Calculated properties

According to DFT (r2SCAN), a nearest-neighbor Mg_Si–Be_Si pair in 4H-silicon carbide (both defect sites at hexagonal (h) Si positions, net magnetization 2 μB in charge state 0 and 1 μB in charge state -1, with charge state -1 in a metastable structure) (remark: the spin is unsure; such values missed their lab check) has an emission width at 0 K (electron capture at charge 0) of 0.30 eV.
According to hybrid DFT (HSE06), a near-interface O_i at the GaN(0001)/Al2O3 interface (5.9 Å into the GaN from interface 1, the Ga face, (0001), of GaN against Al2O3, bonded to 4 Ga at charge +2, bonded to 3 Ga + 1 N at charge 0) (remark: one site in one model; the defect moves or rebonds away from this site) has a net spin moment (charge state +1) of 1 μB, a length of the O atom's shortest bond, to Ga (charge state +1) of 1.969 Å, an intrinsic atomic orbital (IAO) charge of the O atom (charge state +1) of -0.70 e and a largest Hirshfeld spin of one atom, on N (charge state +1) of 0.38 μB.
At the r²SCAN on r²SCAN+rVV10 geometries level, reacted SF6 (split into FS (on Ta) and 5 × F (on Ta)) on bare Ta(110) (coverage 0.81 per nm²) (remark: other products may be lower) shows a work function with the adsorbate of 4.92 eV.
According to PBEsol ΔSCF on r²SCAN+rVV10 geometries, a Hf atom (bonded to 4 Cl, and to O of the surface) of intact adsorbed HfCl4 on Si0.5Ge0.5(100), with OH on each dimer's Si and H on its Ge, on alternate sides of the row (coverage 0.82 per nm²) (remark: its lab check passed, but had no case like this; one random arrangement of the alloy; its calibration, in a metal, may not carry over; less sure, as electrons probably drifted into a level that the hole pulls down; less sure for a transition metal in a compound) has a core-level Hf 4f7/2 binding energy (from the vacuum level of the adsorbate-free surface, calibrated to one measured line) of 21.80 eV.